Simulation summary

r2SCAN gives the oxygen–oxygen complex (O<sub>i</sub>–O<sub>i</sub>) in InGaZnO<sub>4</sub> (IGZO) (P2/m) (Ga and Zn ordered in rows, charge -2, C1 symmetry, atom: the defect's O nearest to O, with 1 O, 1 Ga and 2 Zn as neighbours) (remark: the structure may be metastable in r2SCAN; may depend on the cell's size and k-points) an on-site force constant along the stiffest axis (all other atoms fixed) of 26.5 eV/Å², an intermediate principal value of the onsite force-constant tensor Φ<sub>ii</sub> (all other atoms clamped) of 16.6 eV/Å² and a smallest eigenvalue of the on-site force-constant matrix with all other atoms held fixed of 4.95 eV/Å². r2SCAN gives the carbon–carbon complex (C<sub>Al</sub>–C<sub>Al</sub>) in corundum (alumina) (charge -4, C1 symmetry, atom: one of the defect's two C, with 1 C and 2 O as neighbours) an on-site force constant along the stiffest axis (all other atoms fixed) of 91.4 eV/Å², an intermediate principal value of the onsite force-constant tensor Φ<sub>ii</sub> (all other atoms clamped) of 39.9 eV/Å² and a smallest eigenvalue of the on-site force-constant matrix with all other atoms held fixed of 12.2 eV/Å². r2SCAN gives the silicon–tin complex (Si<sub>Hf</sub>–Sn<sub>Hf</sub>) in baddeleyite-type hafnium oxide (charge 0, C1 symmetry, atom: the defect's Si, with 4 O as neighbours) an on-site force constant along the stiffest axis (all other atoms fixed) of 42.2 eV/Å², an intermediate principal value of the onsite force-constant tensor Φ<sub>ii</sub> (all other atoms clamped) of 38.6 eV/Å² and a smallest eigenvalue of the on-site force-constant matrix with all other atoms held fixed of 26.3 eV/Å². r2SCAN gives the germanium–silicon complex (Ge<sub>Al</sub>–Si<sub>Al</sub>) in wurtzite aluminum nitride (P6<sub>3</sub>mc) (charge 0, Cs symmetry, atom: the defect's Si, with 4 N as neighbours) an on-site force constant along the stiffest axis (all other atoms fixed) of 38.4 eV/Å², an intermediate principal value of the onsite force-constant tensor Φ<sub>ii</sub> (all other atoms clamped) of 29.5 eV/Å² and a smallest eigenvalue of the on-site force-constant matrix with all other atoms held fixed of 28.8 eV/Å². r2SCAN predicts that the hydrogen–nitrogen complex (H<sub>i</sub>–N<sub>i</sub>) in 4H-silicon carbide (P6<sub>3</sub>mc) (4H polytype, charge 0, Cs symmetry, atom: the defect's H, with 1 C as neighbours) has an on-site force constant along the stiffest axis (all other atoms fixed) of 30.5 eV/Å², an intermediate principal value of the onsite force-constant tensor Φ<sub>ii</sub> (all other atoms clamped) of 7.96 eV/Å², a smallest eigenvalue of the on-site force-constant matrix with all other atoms held fixed of 4.32 eV/Å² and a harmonic ZPE(H) − ZPE(D) of 96 meV. r2SCAN predicts that the nitrogen–phosphorus complex (N<sub>O</sub>–P<sub>Si</sub>) in alpha-quartz silica (charge 0, C1 symmetry, atom: the defect's N, with 1 P and 1 Si as neighbours) has an on-site force constant along the stiffest axis (all other atoms fixed) of 82.0 eV/Å², an intermediate principal value of the onsite force-constant tensor Φ<sub>ii</sub> (all other atoms clamped) of 13.4 eV/Å² and a smallest eigenvalue of the on-site force-constant matrix with all other atoms held fixed of 5.97 eV/Å². r2SCAN predicts that the hydrogen–hydrogen complex (H<sub>i</sub>–H<sub>i</sub>) in h-boron nitride (at the measured lattice, charge 0, nearly C2h symmetry, atom: the other of the defect's two H, with 1 H as neighbours) has an on-site force constant along the stiffest axis (all other atoms fixed) of 37.2 eV/Å², an intermediate principal value of the onsite force-constant tensor Φ<sub>ii</sub> (all other atoms clamped) of 2.70 eV/Å², a smallest eigenvalue of the on-site force-constant matrix with all other atoms held fixed of 0.48 eV/Å² and a harmonic ZPE(H) − ZPE(D) of 62 meV. r2SCAN gives the carbon–carbon complex (C<sub>O</sub>–C<sub>O</sub>) in β-gallium oxide (charge -1, at a 3-fold site of O, Ci but nearly C2h symmetry, atom: one of the defect's two C, with 1 C and 3 Ga as neighbours) an on-site force constant along the stiffest axis (all other atoms fixed) of 32.5 eV/Å², an intermediate principal value of the onsite force-constant tensor Φ<sub>ii</sub> (all other atoms clamped) of 23.4 eV/Å² and a smallest eigenvalue of the on-site force-constant matrix with all other atoms held fixed of 16.9 eV/Å². r2SCAN predicts that the vacancy–hydrogen complex (V<sub>O</sub>–H<sub>i</sub>) in HfSiO<sub>4</sub> (hafnium silicate) (I4<sub>1</sub>/amd) (charge -1, C1 symmetry, atom: the defect's H, with 2 Hf, 3 O and 1 Si as neighbours) has an on-site force constant along the stiffest axis (all other atoms fixed) of 8.50 eV/Å², an intermediate principal value of the onsite force-constant tensor Φ<sub>ii</sub> (all other atoms clamped) of 4.63 eV/Å², a smallest eigenvalue of the on-site force-constant matrix with all other atoms held fixed of 3.49 eV/Å² and a harmonic ZPE(H) − ZPE(D) of 65 meV. r2SCAN gives N on Ga's site in wurtzite GaN (P63mc) (charge 0, C3v symmetry, atom: the defect's N, with 3 N as neighbours) (remark: the structure may be metastable in r2SCAN; further local modes may be missing; may depend on the cell's size and k-points) an on-site force constant along the stiffest axis (all other atoms fixed) of 17.5 eV/Å², an intermediate principal value of the onsite force-constant tensor Φ<sub>ii</sub> (all other atoms clamped) of 14.4 eV/Å² and a smallest eigenvalue of the on-site force-constant matrix with all other atoms held fixed of 14.1 eV/Å². r2SCAN predicts that the tin–hydrogen complex (Sn<sub>Ga</sub>–H<sub>i</sub>) in zinc-blende gallium arsenide (charge 0, C3v symmetry, atom: the defect's H, with 1 Sn as neighbours) has an on-site force constant along the stiffest axis (all other atoms fixed) of 7.77 eV/Å², an intermediate principal value of the onsite force-constant tensor Φ<sub>ii</sub> (all other atoms clamped) of 1.95 eV/Å², a smallest eigenvalue of the on-site force-constant matrix with all other atoms held fixed of 1.95 eV/Å² and a harmonic ZPE(H) − ZPE(D) of 52 meV. r2SCAN predicts that N on O's site next to interstitial H in bixbyite In2O3 (Ia-3) (charge 0, C1 symmetry, atom: the defect's H, with 1 N as neighbours) has an on-site force constant along the stiffest axis (all other atoms fixed) of 38.5 eV/Å², an intermediate principal value of the onsite force-constant tensor Φ<sub>ii</sub> (all other atoms clamped) of 3.74 eV/Å², a smallest eigenvalue of the on-site force-constant matrix with all other atoms held fixed of 2.26 eV/Å² and a harmonic ZPE(H) − ZPE(D) of 89 meV. r2SCAN gives a nitrogen interstitial (N<sub>i</sub>) in ordered Hf<sub>0.5</sub>Zr<sub>0.5</sub>O<sub>2</sub> (Pc) (polar orthorhombic phase, Hf and Zr in alternate (001) planes, charge -1, at a 3-fold site of O, C1 symmetry, atom: the defect's N, with 1 O, 2 Zr and 1 Hf as neighbours) an on-site force constant along the stiffest axis (all other atoms fixed) of 26.3 eV/Å², an intermediate principal value of the onsite force-constant tensor Φ<sub>ii</sub> (all other atoms clamped) of 20.1 eV/Å² and a smallest eigenvalue of the on-site force-constant matrix with all other atoms held fixed of 12.1 eV/Å². r2SCAN predicts that the hydrogen–hydrogen complex (H<sub>i</sub>–H<sub>i</sub>) in hexagonal lanthanum oxide (P-3m1) (charge +2, at a 4-fold site of O, C1 but nearly Cs symmetry, atom: the other of the defect's two H, with 1 O and 3 La as neighbours) has an on-site force constant along the stiffest axis (all other atoms fixed) of 34.6 eV/Å², an intermediate principal value of the onsite force-constant tensor Φ<sub>ii</sub> (all other atoms clamped) of 5.05 eV/Å², a smallest eigenvalue of the on-site force-constant matrix with all other atoms held fixed of 3.40 eV/Å² and a harmonic ZPE(H) − ZPE(D) of 92 meV. r2SCAN gives the hydrogen–hydrogen complex (H<sub>i</sub>–H<sub>i</sub>) in wurtzite zinc oxide (P6<sub>3</sub>mc) (charge 0, C3v symmetry, atom: the other of the defect's two H, with 1 H as neighbours) an on-site force constant along the stiffest axis (all other atoms fixed) of 35.3 eV/Å², an intermediate principal value of the onsite force-constant tensor Φ<sub>ii</sub> (all other atoms clamped) of 1.24 eV/Å², a smallest eigenvalue of the on-site force-constant matrix with all other atoms held fixed of 1.23 eV/Å² and a harmonic ZPE(H) − ZPE(D) of 63 meV. r2SCAN predicts that the carbon–germanium complex (C<sub>Si</sub>–Ge<sub>Si</sub>) in β-silicon nitride (P6<sub>3</sub>/m) (charge +1, C1 symmetry, atom: the defect's C, with 3 N as neighbours) has an on-site force constant along the stiffest axis (all other atoms fixed) of 52.4 eV/Å², an intermediate principal value of the onsite force-constant tensor Φ<sub>ii</sub> (all other atoms clamped) of 48.8 eV/Å² and a smallest eigenvalue of the on-site force-constant matrix with all other atoms held fixed of 15.9 eV/Å². r2SCAN gives the boron–boron complex (B<sub>Mg</sub>–B<sub>Mg</sub>) in rock-salt magnesium oxide (charge 0, C2 symmetry, atom: the other of the defect's two B, with 3 O, 1 B and 3 Mg as neighbours) (remark: the structure may be metastable in r2SCAN) an on-site force constant along the stiffest axis (all other atoms fixed) of 47.3 eV/Å², an intermediate principal value of the onsite force-constant tensor Φ<sub>ii</sub> (all other atoms clamped) of 19.5 eV/Å² and a smallest eigenvalue of the on-site force-constant matrix with all other atoms held fixed of 13.9 eV/Å². r2SCAN predicts that the nitrogen–selenium complex (N<sub>Si</sub>–Se<sub>Si</sub>) in c-silicon (charge 0, C3v symmetry, atom: the defect's N, with 3 Si as neighbours) (remark: a nearby empty level may soften the modes too much) has an on-site force constant along the stiffest axis (all other atoms fixed) of 19.2 eV/Å², an intermediate principal value of the onsite force-constant tensor Φ<sub>ii</sub> (all other atoms clamped) of 18.8 eV/Å² and a smallest eigenvalue of the on-site force-constant matrix with all other atoms held fixed of 6.18 eV/Å². r2SCAN gives the fluorine–vacancy complex (F<sub>O</sub>–V<sub>Si</sub>) in sinoite (disilicon dinitride oxide) (charge -3, C1 symmetry, atom: the defect's F, with 1 Si as neighbours) an on-site force constant along the stiffest axis (all other atoms fixed) of 36.9 eV/Å², an intermediate principal value of the onsite force-constant tensor Φ<sub>ii</sub> (all other atoms clamped) of 3.78 eV/Å² and a smallest eigenvalue of the on-site force-constant matrix with all other atoms held fixed of 2.71 eV/Å². r2SCAN gives interstitial oxygen (O<sub>i</sub>) in monoclinic zirconia (P2<sub>1</sub>/c) (charge +2, C1 symmetry, atom: the defect's O, with 2 O and 2 Zr as neighbours) an on-site force constant along the stiffest axis (all other atoms fixed) of 24.3 eV/Å², an intermediate principal value of the onsite force-constant tensor Φ<sub>ii</sub> (all other atoms clamped) of 14.8 eV/Å² and a smallest eigenvalue of the on-site force-constant matrix with all other atoms held fixed of 6.90 eV/Å². r2SCAN predicts that interstitial B in C (Fd-3m) (charge +1, Cs but nearly C2v symmetry, atom: the defect's B, with 3 C as neighbours) (remark: the structure may be metastable in r2SCAN) has an on-site force constant along the stiffest axis (all other atoms fixed) of 79.6 eV/Å², an intermediate principal value of the onsite force-constant tensor Φ<sub>ii</sub> (all other atoms clamped) of 51.3 eV/Å² and a smallest eigenvalue of the on-site force-constant matrix with all other atoms held fixed of 10.7 eV/Å². r2SCAN gives the magnesium–nitrogen complex (Mg<sub>Sc</sub>–N<sub>O</sub>) in cubic scandium oxide (charge +2, C1 symmetry, atom: the defect's Mg, with 5 O and 1 N as neighbours) an on-site force constant along the stiffest axis (all other atoms fixed) of 16.2 eV/Å², an intermediate principal value of the onsite force-constant tensor Φ<sub>ii</sub> (all other atoms clamped) of 11.4 eV/Å² and a smallest eigenvalue of the on-site force-constant matrix with all other atoms held fixed of 10.8 eV/Å². r2SCAN gives a carbon interstitial (C<sub>i</sub>) in zinc-blende Si<sub>0.5</sub>Ge<sub>0.5</sub> (an ordered alloy, charge 0, C2v symmetry, atom: the defect's C, with 2 Si and 1 Ge as neighbours) an on-site force constant along the stiffest axis (all other atoms fixed) of 35.4 eV/Å², an intermediate principal value of the onsite force-constant tensor Φ<sub>ii</sub> (all other atoms clamped) of 24.3 eV/Å² and a smallest eigenvalue of the on-site force-constant matrix with all other atoms held fixed of 1.04 eV/Å². r2SCAN predicts that O on S's site next to interstitial H in 2H-MoS2 (P63/mmc) (2H polytype, at the measured lattice, charge +1, C3v symmetry, atom: the defect's H, with 1 O as neighbours) has an on-site force constant along the stiffest axis (all other atoms fixed) of 45.5 eV/Å², an intermediate principal value of the onsite force-constant tensor Φ<sub>ii</sub> (all other atoms clamped) of 2.05 eV/Å², a smallest eigenvalue of the on-site force-constant matrix with all other atoms held fixed of 2.05 eV/Å² and a harmonic ZPE(H) − ZPE(D) of 88 meV.